Computed values

| formula | space group | system | method | remark | result |
|---|---|---|---|---|---|
| Al2 B2 In1 N5 | Imm2 | +1.5% [001] uniaxial strain | DFT-HSE06 | - | distance from nitrogen to the furthest atom in its first coordination sphere 2.107 angstrom; strain averaged over the two transverse directions -0.447 % |
| Mg6 S2 Se1 Te3 | P1 | - | DFT-PBEsol | - | E_f -1.07 eV per atom |
| Al1 Ga3 In2 P6 | P-4m2 | lattice parameters set to In2Ga3AlAs6 values | DFT-HSE06 | - | calculated lowest direct bandgap 1.398 eV |
| Cs2NaLuF6 | Fm-3m | - | DFT-r2SCAN | - | ρ_calc 5.320 g/cm³; ⟨dNN⟩ 2.366 angstrom; unit cell dimension a 8.968 angstrom; average distance from the Cs site to its 12 nearest neighbors 3.172 angstrom |
| La1 Pt1 Sn1 | P-6m2 | -2.4% (11-20) biaxial strain | DFT-HSE06 | - | lowest q = 0 optical phonon frequency ν_opt (minus sign if imaginary) 85.96 1/cm |
| H3 I1 Si1 | Cmc21 | under 4 GPa pressure | rVV10 | - | lowest q = 0 optical phonon frequency ν_opt (minus sign if imaginary) 15.33 1/cm |
| Cs1 In1 O4 Rb1 Tl1 | P2/m | - | DFT-r2SCAN | - | average bond length from Rb to its 6 closest atoms 2.889 angstrom; average bond length from Cs to its 6 closest atoms 2.968 angstrom |
| ordered Na0.5Li0.5O | P63/mmc | - | r2SCAN-L | - | volume 10.0 Å³ per atom |
| Ca3 Ge2 Hg2 Sr1 | P-4m2 | - | DFT-PBEsol | - | volume 25.5 Å³ per atom |
| Ga3 La4 Si5 | Cm | - | WC | - | mean density of states in a window of roughly ±0.4 eV centred on EF 0.453 states/eV per atom |
| H1 K1 Sn1 | P21/m | - | DFT-PBEsol | - | calculated electronic band gap 0.44 eV |
| Pt2 Sc1 Y1 | Amm2 | - | DFT-PBEsol | - | calculated electronic band gap 0.00 eV |
| BaGa2S2Se2 | Cccm | - | DFT-r2SCAN | - | lowest q = 0 optical phonon frequency ν_opt (minus sign if imaginary) 36.91 1/cm; Tr(κL)/3 at 300 K 2.731 W m-1 K-1; isotropic average of the lattice thermal conductivity tensor at 300 K in the absence of isotopic disorder 2.775 W m-1 K-1 |
| GaAlB2N4 | Amm2 | - | PBEsol+D3 | - | average electron effective mass 0.48 m_0 |
| Al3 P1 Sb2 | P3m1 | - | DFT-r2SCAN | without LO-TO splitting | highest-frequency Γ mode without LO–TO splitting 420 1/cm |
| Hg2 S3 Se3 Zn4 | P3m1 | +1% [0001] uniaxial strain | DD-r2SCANH | - | calculated electronic band gap 1.70 eV |